DFT results

* RbLiMnTe2 (I-4m2): r2SCAN+rVV10 site magnetic moment (max.) 4.31 Bohr magnetons, magnetization 0.00 T, lowest energy among non-FM spin configurations, referenced to FM -85 meV per magnetic atom
* SrCuCoF7 (C2/c): DFT (r2SCAN) site magnetic moment (max.) 2.99 Bohr magnetons, magnetization 0.00 T, lowest energy among non-FM spin configurations, referenced to FM -45 meV per magnetic atom
* tetragonal SnMnP2 (I-42d, #122): DFT (r2SCAN) site magnetic moment (max.) 3.97 Bohr magnetons, magnetization 0.00 T, lowest energy among non-FM spin configurations, referenced to FM -151 meV per magnetic atom
* rhombohedral VCrO3 (R-3, #148): DFT (PBE) site magnetic moment (max.) 2.22 Bohr magnetons, magnetization 0.00 T, spin polarization ratio at the Fermi energy (absolute value) 0.0 %, lowest energy among non-FM spin configurations, referenced to FM -99 meV per magnetic atom
* tetragonal FeCrBaAs2 (I-4m2, #119): DFT (PBE) site magnetic moment (max.) 2.53 Bohr magnetons, magnetization 0.00 T, spin polarization ratio at the Fermi energy (absolute value) 100 %, lowest energy among non-FM spin configurations, referenced to FM -46 meV per magnetic atom
* CeScAs (I4/mmm): DFT (r2SCAN) site magnetic moment (max.) 1.38 Bohr magnetons, magnetization 0.44 T, spin polarization ratio at the Fermi energy (absolute value) 45 %, lowest energy among non-FM spin configurations, referenced to FM 42 meV per magnetic atom
* Ce2Rh3Si5 (Ibam): DFT (r2SCAN) site magnetic moment (max.) 0.70 Bohr magnetons, magnetization 0.00 T, spin polarization ratio at the Fermi energy (absolute value) 0.0 %, lowest energy among non-FM spin configurations, referenced to FM -19 meV per magnetic atom
* monoclinic Mn2Ag4NaCl12 (P2/m, #10): r2SCAN+U+rVV10 (remark: the magnetic order is undecided) site magnetic moment (max.) 4.45 Bohr magnetons, magnetization 0.18 T, spin polarization ratio at the Fermi energy (absolute value) 94 %, lowest energy among non-FM spin configurations, referenced to FM -6 meV per magnetic atom
* monoclinic Gd4N2Se3 (C2/m, #12): DFT (PBE) site magnetic moment (max.) 6.76 Bohr magnetons, magnetization 0.00 T, lowest energy among non-FM spin configurations, referenced to FM -8 meV per magnetic atom
* triclinic ZrFeF6 (P-1, #2): r2SCAN+U site magnetic moment (max.) 3.48 Bohr magnetons, magnetization 0.00 T
* monoclinic RhNiSr2O6 (C2/m, #12): r2SCAN+U site magnetic moment (max.) 0.51 Bohr magnetons, magnetization 0.09 T, lowest energy among non-FM spin configurations, referenced to FM 5 meV per magnetic atom
* tetragonal RuGaSr2O6 (P4/mmm, #123): DFT (r2SCAN) site magnetic moment (max.) 1.43 Bohr magnetons, magnetization 0.00 T, lowest energy among non-FM spin configurations, referenced to FM -115 meV per magnetic atom